Calculations on Mg14AgIn [P4/mmm] with r2SCAN meta-GGA yield a real part of the dielectric function at 633 nm of -31 and an absorptive part ε2 of the complex permittivity for 633 nm light of 10.
Calculations on cubic yttrium nickel phosphide Y12Ni6P [Im-3] with r2SCAN meta-GGA yield a real part of the dielectric function at 633 nm of 3.5 and an absorptive part ε2 of the complex permittivity for 633 nm light of 17.
With r2SCAN meta-GGA, we obtain for La2NiPd3Sb4 [P-4m2] a real part of the dielectric function at 633 nm of 1.2 and an absorptive part ε2 of the complex permittivity for 633 nm light of 16.
Calculations on tetragonal intermetallic La3Zn [P4/mmm] with r2SCAN meta-GGA yield a real part of the dielectric function at 633 nm of -6.4 and an absorptive part ε2 of the complex permittivity for 633 nm light of 23.
Calculations on tetragonal titanium aluminum carbide Ti8AlC4 [I4/m] with r2SCAN meta-GGA yield a real part of the dielectric function at 633 nm of 4.7 and an absorptive part ε2 of the complex permittivity for 633 nm light of 17.
Calculations on tetragonal intermetallic CuAg4 [I4/mmm] with r2SCAN meta-GGA yield a real part of the dielectric function at 633 nm of -15 and an absorptive part ε2 of the complex permittivity for 633 nm light of 1.6.
With r2SCAN meta-GGA, we obtain for tetragonal intermetallic Ba2MgAg4Sn3 [P-4m2] a real part of the dielectric function at 633 nm of -4.7 and an absorptive part ε2 of the complex permittivity for 633 nm light of 13.
Calculations on tetragonal intermetallic Ba2Ag4ZnIn3 [P-4m2] with r2SCAN meta-GGA yield a real part of the dielectric function at 633 nm of -11 and an absorptive part ε2 of the complex permittivity for 633 nm light of 14.
Calculations on rhombohedral intermetallic Na2Ag3Cd [R-3m] with r2SCAN meta-GGA yield a real part of the dielectric function at 633 nm of -18 and an absorptive part ε2 of the complex permittivity for 633 nm light of 6.8.
With r2SCAN meta-GGA, we obtain for DyIrIn [P-62m] a real part of the dielectric function at 633 nm of -1.5 and an absorptive part ε2 of the complex permittivity for 633 nm light of 14.
With r2SCAN meta-GGA, we obtain for tetragonal intermetallic BaAuIn2Sn [I4mm] a real part of the dielectric function at 633 nm of -4.5 and an absorptive part ε2 of the complex permittivity for 633 nm light of 27.
Calculations on tetragonal strontium gold aluminum germanide Sr2Au3Al4Ge [P-4m2] with r2SCAN meta-GGA yield a real part of the dielectric function at 633 nm of -7.1 and an absorptive part ε2 of the complex permittivity for 633 nm light of 14.
Calculations on SrPt4B4 [I4/m] with r2SCAN meta-GGA yield a real part of the dielectric function at 633 nm of 2.8 and an absorptive part ε2 of the complex permittivity for 633 nm light of 20.
Calculations on SrAl2Ge2 [P-3m1] with r2SCAN meta-GGA yield a real part of the dielectric function at 633 nm of 19 and an absorptive part ε2 of the complex permittivity for 633 nm light of 9.6.
Calculations on ScHf3 [P63/mmc] with r2SCAN meta-GGA yield a real part of the dielectric function at 633 nm of 6.3 and an absorptive part ε2 of the complex permittivity for 633 nm light of 20.
Calculations on cubic intermetallic Mg3AgAu [Pm-3m] with r2SCAN meta-GGA yield a real part of the dielectric function at 633 nm of -26 and an absorptive part ε2 of the complex permittivity for 633 nm light of 10.
Calculations on orthorhombic intermetallic LaCu7Zn5 [Imm2] with r2SCAN meta-GGA yield a real part of the dielectric function at 633 nm of -15 and an absorptive part ε2 of the complex permittivity for 633 nm light of 14.
With r2SCAN meta-GGA, we obtain for hexagonal intermetallic BaPtCu [P-6m2] a real part of the dielectric function at 633 nm of 8.2 and an absorptive part ε2 of the complex permittivity for 633 nm light of 11.
Calculations on monoclinic intermetallic Ba2Au6ZnSn [C2/m] with r2SCAN meta-GGA yield a real part of the dielectric function at 633 nm of -7.6 and an absorptive part ε2 of the complex permittivity for 633 nm light of 16.
With r2SCAN meta-GGA, we obtain for rhombohedral intermetallic Ag4ZnAl2 [R-3m] a real part of the dielectric function at 633 nm of -10 and an absorptive part ε2 of the complex permittivity for 633 nm light of 6.8.
With r2SCAN+rVV10, we obtain for rhombohedral bismuth telluride Bi10Te3 [R-3m] a real part of the dielectric function at 633 nm of 4.1 and an absorptive part ε2 of the complex permittivity for 633 nm light of 50.
With r2SCAN meta-GGA, we obtain for hexagonal intermetallic Ti2PtAgAl2 [P-6m2] a real part of the dielectric function at 633 nm of -0.63 and an absorptive part ε2 of the complex permittivity for 633 nm light of 20.
With r2SCAN meta-GGA, we obtain for orthorhombic intermetallic Ta2RhPt [Cmmm] a real part of the dielectric function at 633 nm of 4.0 and an absorptive part ε2 of the complex permittivity for 633 nm light of 32.
With r2SCAN meta-GGA, we obtain for cubic intermetallic La3Ni6Zn2 [Im-3m] a real part of the dielectric function at 633 nm of -4.9 and an absorptive part ε2 of the complex permittivity for 633 nm light of 28.
Calculations on tetragonal intermetallic Ti2VRh9 [P4/mmm] with r2SCAN meta-GGA yield a real part of the dielectric function at 633 nm of -0.56 and an absorptive part ε2 of the complex permittivity for 633 nm light of 49.
With r2SCAN+rVV10, we obtain for tetragonal intermetallic Ba2Pd3AuBi4 [P-4m2] a real part of the dielectric function at 633 nm of -1.9 and an absorptive part ε2 of the complex permittivity for 633 nm light of 11.
Calculations on tetragonal magnesium molybdenum silicide MgMo2Si2 [P4/mbm] with r2SCAN meta-GGA yield a real part of the dielectric function at 633 nm of 19 and an absorptive part ε2 of the complex permittivity for 633 nm light of 28.
Calculations on LaIr2Al5 [Immm] with r2SCAN meta-GGA yield a real part of the dielectric function at 633 nm of -4.1 and an absorptive part ε2 of the complex permittivity for 633 nm light of 15.
With r2SCAN meta-GGA, we obtain for Pr2Re3B6 [C2/c] a real part of the dielectric function at 633 nm of 8.7 and an absorptive part ε2 of the complex permittivity for 633 nm light of 21.
With r2SCAN meta-GGA, we obtain for hexagonal intermetallic AgZn15 [P-6m2] a real part of the dielectric function at 633 nm of -21 and an absorptive part ε2 of the complex permittivity for 633 nm light of 50.
With r2SCAN meta-GGA, we obtain for tetragonal platinum aluminum germanide Pt6AlGe [P4/mmm] a real part of the dielectric function at 633 nm of 12 and an absorptive part ε2 of the complex permittivity for 633 nm light of 41.
With r2SCAN meta-GGA, we obtain for orthorhombic intermetallic Sc6Ag5 [Immm] a real part of the dielectric function at 633 nm of -2.9 and an absorptive part ε2 of the complex permittivity for 633 nm light of 8.1.